(100)-oriented Al₄Cr₃ surface in I4/mmm, #139, thickness t = 4.5 Å / AM05 (remark: doubtful) / density of states within about 0.2 eV of the Fermi level 0.613 states/eV per atom / spin polarisation near the Fermi level -15.84 % / largest spin moment on one atom 3.860 μB
CuAu₄Pd₃ in C2/m, #12 / vdW-DF3-opt1 / density of states within about 0.2 eV of the Fermi level 0.411 states/eV per atom
(112̄0)-oriented MoTa₂N₃ surface in P6̄m2, #187, thickness t = 7.3 Å / HSE06 / density of states within about 0.2 eV of the Fermi level 0.280 states/eV per atom
(100)-oriented USbS surface in P4/nmm, #129, thickness t = 8.0 Å / PBEsol / density of states within about 0.2 eV of the Fermi level 1.989 states/eV per atom / spin polarisation near the Fermi level 77.28 % / largest spin moment on one atom 1.975 μB
(110)-oriented Zn₂CuTa surface in P4mm, #99, thickness t = 5.9 Å / HSE06 / density of states within about 0.2 eV of the Fermi level 0.337 states/eV per atom
Zn₃PtBa in Cmc2₁, #36 / r2SCAN / density of states within about 0.2 eV of the Fermi level 0.503 states/eV per atom
RhPdZnAl in P4mm, (110) surface, 8.5 Å film / BLYP / density of states within about 0.2 eV of the Fermi level 0.342 states/eV per atom
Au₂IrMg₃ in P4/mmm, #123 / HSE06 / density of states within about 0.2 eV of the Fermi level 0.227 states/eV per atom
PdRuF6 in R-3, (10-10) surface, 4.3 Å film / PBEsol / density of states within about 0.2 eV of the Fermi level 0.277 states/eV per atom / spin polarisation near the Fermi level -87.30 % / largest spin moment on one atom 1.447 μB
Bi3S4 in R-3m / HSEsol / density of states within about 0.2 eV of the Fermi level 0.293 states/eV per atom
HfAuCuIn, (110) film, about 9 Å thick / r2SCAN / density of states within about 0.2 eV of the Fermi level 0.432 states/eV per atom
Sr2Ca4La in P3m1, (11-20) surface, 5.8 Å film / PBEsol (remark: doubtful) / density of states within about 0.2 eV of the Fermi level 1.506 states/eV per atom